[revTPSS] wurtzite AlP in P63mc, Ge substituting for P, 1 in 18 (remark: doubtful): net spin moment of the cell = 0.500 μB, largest spin moment on one atom = 0.109 μB
[PBEsol] HfSiO4 in I41/amd, As substituting for O, 1 in 24: net spin moment of the cell = 1 μB, largest spin moment on one atom = 0.359 μB
[mBJ] MgNi2O4 in I41/a, Ag_Mg, 1 in 4: net spin moment of the cell = 7 μB, largest spin moment on one atom = 1.156 μB
[LDA] CaF2 in Fm-3m, V_F^{0}, 24-atom cell: net spin moment of the cell = 1 μB, largest spin moment on one atom = 0.032 μB
[HSEsol] AlInN3Sc in P3m1, H_i^{0}, 24-atom cell (remark: doubtful): net spin moment of the cell = 0.000 μB, largest spin moment on one atom = 0.000 μB
[PBE0@PBE] ordered MgS0.5Te0.5 in Cm, Bi_Te, under +2.4% of biaxial strain in the (11-20) plane (on the ordered crystal's own axes), 1 in 8: net spin moment of the cell = 1 μB, largest spin moment on one atom = 0.203 μB
[LDA] ordered Mg0.5Zn0.5O in R-3m, Cu_Zn, 1 in 7: net spin moment of the cell = 1 μB, largest spin moment on one atom = 0.590 μB
[LDA] La2O9Si3 in P63/m, Al_Si, 1 in 6 (remark: doubtful): net spin moment of the cell = 0.482 μB, largest spin moment on one atom = 0.079 μB
[PBEsol] GeN4Si2 in P21/m, V_Si^{0} (site 1 of 2), 28-atom cell: net spin moment of the cell = 3.998 μB, largest spin moment on one atom = 0.355 μB
[r²SCAN] GeO8Si2Ti in Immm, F_O (next to 2 Si and 1 Ti), 1 in 24: net spin moment of the cell = 0.999 μB, largest spin moment on one atom = 0.316 μB
[optB86b-vdW] HfSe6SnZr in P3m1, Sb_Se (site 1 of 6), 1 in 24 (remark: doubtful): net spin moment of the cell = 0.261 μB, largest spin moment on one atom = 0.045 μB
[PBEsol] ordered PbZr0.5Ti0.5O3 in I4mm, F_O (site 2 of 3), 16.7% F (remark: doubtful: the moment doesn't fit the electron count, so bands are partly filled on this k-mesh): net spin moment of the cell = 0.861 μB, largest spin moment on one atom = 0.379 μB
[PBE] N5Sc4Y in R-3m, Si_N (site 1 of 3), 1 in 15 (remark: doubtful: the moment doesn't fit the electron count, so bands are partly filled on this k-mesh): net spin moment of the cell = 0.856 μB, largest spin moment on one atom = 0.197 μB
[PBE+D3(BJ)] ordered W0.5Mo0.5SSe in P3m1, Cl_Se (site 1 of 4), 8.33% Cl (remark: doubtful): net spin moment of the cell = 0.076 μB, largest spin moment on one atom = 0.011 μB
[PBE] MnSe in R-3m, Mn_i^{0}, 28-atom cell: net spin moment of the cell = 3 μB, largest spin moment on one atom = 4.134 μB
[r2SCAN+rVV10] Li6SbBi in R-3m, Te substituting for Bi, under -0.5% of biaxial strain in the (0001) plane ({111} on the underlying cubic axes), 1 in 4 (remark: doubtful: the moment doesn't fit the electron count, so bands are partly filled on this k-mesh): net spin moment of the cell = 0.778 μB, largest spin moment on one atom = 0.023 μB
[r2SCAN+D3(BJ)] ε-GaSe, Si_Ga (site 2 of 2), 1 in 16 (remark: doubtful: the moment doesn't fit the electron count, so bands are partly filled on this k-mesh): net spin moment of the cell = 0.772 μB, largest spin moment on one atom = 0.063 μB
[PBEsol] ordered Sn0.5Ge0.5Se2 in I-4, Ga_Sn, under +1.5% of biaxial strain in the (001) plane, 1 in 5 (remark: doubtful: the moment doesn't fit the electron count, so bands are partly filled on this k-mesh): net spin moment of the cell = 0.859 μB, largest spin moment on one atom = 0.066 μB
[revPBE+D3(BJ)] Ba3SrH6N2Se12 in P-6, P substituting for Se (2-fold site), 1 in 12: net spin moment of the cell = 1 μB, largest spin moment on one atom = 0.902 μB
[SCAN] ordered In0.25Al0.75N in P3m1, V_In^{0}, 32-atom cell: net spin moment of the cell = 3 μB, largest spin moment on one atom = 0.581 μB
[LDA] ordered In0.5Ga0.5S in R3m, V_In^{0}, 28-atom cell (remark: doubtful: the moment doesn't fit the electron count, so bands are partly filled on this k-mesh): net spin moment of the cell = 0.556 μB, largest spin moment on one atom = 0.153 μB
[r²SCAN] O3-CrNaO2, V_Cr^{0}, 28-atom cell (remark: not the ground state): net spin moment of the cell = 15 μB, largest spin moment on one atom = 2.557 μB
[LDA] ordered GaSe0.5S0.5 in R3m, Cl_S (site 1 of 2), 1 in 8 (remark: doubtful: the moment doesn't fit the electron count, so bands are partly filled on this k-mesh): net spin moment of the cell = 0.630 μB, largest spin moment on one atom = 0.127 μB
[WC] ScInYN3 in P-3m1, C substituting for N (next to 6 In), 5.56% C (remark: doubtful: the moment doesn't fit the electron count, so bands are partly filled on this k-mesh): net spin moment of the cell = 0.878 μB, largest spin moment on one atom = 0.346 μB
[optB88-vdW] K2O6SbTa in P4/mmm, N_O (next to 2 Ta), 8.33% N: net spin moment of the cell = 1.031 μB, largest spin moment on one atom = 0.757 μB
[PBEsol] HfO3TeZr, V_Hf^{0} in a sheet, 24-atom cell (remark: doubtful): net spin moment of the cell = 0.445 μB, largest spin moment on one atom = 0.153 μB
[PBE+D3] ordered In0.6Al0.4P in Cm, V_Al^{0} (site 2 of 2), 30-atom cell (remark: doubtful: the moment doesn't fit the electron count, so bands are partly filled on this k-mesh): net spin moment of the cell = 1.305 μB, largest spin moment on one atom = 0.435 μB
[optB88-vdW] ordered MoSe0.5Te1.5 in P3m1, Bi_Mo (next to 6 Te), under -2.25% of biaxial strain in the (0001) plane, 1 in 8 (remark: doubtful): net spin moment of the cell = 0.248 μB, largest spin moment on one atom = 0.060 μB
[RPBE] BiLa2O6Ti in R3, Sn_Ti, 1 in 4 (remark: doubtful: the moment doesn't fit the electron count, so bands are partly filled on this k-mesh): net spin moment of the cell = 2.986 μB, largest spin moment on one atom = 0.520 μB
[PBE] GeNa2O3 in Cm, Al_Ge, 1 in 6: net spin moment of the cell = 1 μB, largest spin moment on one atom = 0.399 μB
[HSE06] As3In6PSb2 in P3m1, Cd_In (site 1 of 6), 1 in 18 (remark: doubtful): net spin moment of the cell = 0.005 μB, largest spin moment on one atom = 0.001 μB
[PBEsol] HgMg4S5 in Cm, Cl substituting for S (site 2 of 5), 1 in 15 (remark: doubtful: the moment doesn't fit the electron count, so bands are partly filled on this k-mesh): net spin moment of the cell = 0.556 μB, largest spin moment on one atom = 0.054 μB